{"compound": "InAuO", "space_group": "Cmme", "method": "PBE", "formation enthalpy [eV atom⁻¹]": -0.3}
{"compound": "La2Si3O9", "space_group": "P6_3/m", "method": "MACE-MPA-0 (machine-learned potential)", "V/N [A^3/atom]": 15}
{"compound": "Pr4Mn3Ge16", "space_group": "P4/mmm", "method": "PBE", "V/N [A^3/atom]": 19}
{"compound": "Pt2Si", "space_group": "P63/mmc", "system": "at 6 GPa", "method": "r²SCAN", "lattice parameter a [Å]": 4.035, "lattice parameter c [Å]": 6.174, "mass density [g/cm³]": 15.95, "mean NN distance [Å]": 2.485, "average first-shell bond length around the Pt site [Å]": 2.747, "experiment": "Pt2Si (α, ZrH2 type, I4/mmm) at ambient pressure: density 15.196 g/cm³ (at 34 at.% Si, X-ray density)"}